Simulation summary

3R-CuInO2 by PBE => a-axis length 3.347 Å, c lattice constant 17.48 Å, crystal density 6.182 g/cm3, average nearest-neighbour interatomic distance 1.938 Å, smallest interatomic separation 1.849 Å [experimental value: a = 3.292, c = 17.388 Å (delafossite)]
HfSnO4 (space group Pmmm) by PBEsol => a-axis length 3.200 Å, b-axis length 6.784 Å, c lattice constant 6.795 Å, crystal density 8.132 g/cm3, average nearest-neighbour interatomic distance 2.073 Å, average bond length from Sn to its 6 closest atoms 2.075 Å
SrSi2 (space group R-3m, No. 166) by PBEsol => a-axis length 3.889 Å, c lattice constant 16.65 Å
Ti3Al5 (space group Pmmm, No. 47) by PBEsol => a-axis length 3.885 Å, b-axis length 4.000 Å, c lattice constant 8.054 Å
Al6Sb4AsP (space group P2) by PBE => a-axis length 6.029 Å, b-axis length 6.032 Å, c lattice constant 9.512 Å
WMoTe4 (space group Pmn21, No. 31) by PBE+D3(BJ) => a-axis length 3.476 Å, b-axis length 6.291 Å, c lattice constant 13.31 Å, crystal density 9.012 g/cm3, average nearest-neighbour interatomic distance 2.731 Å, average spacing between neighboring layers 6.657 Å
HfVSi4 (space group Amm2, No. 38) by PBE => a-axis length 3.605 Å, b-axis length 3.567 Å, c lattice constant 13.80 Å, crystal density 6.399 g/cm3, average nearest-neighbour interatomic distance 2.521 Å, smallest interatomic separation 2.401 Å
PtCuNi (space group F-43m, No. 216) by PBEsol => a-axis length 5.543 Å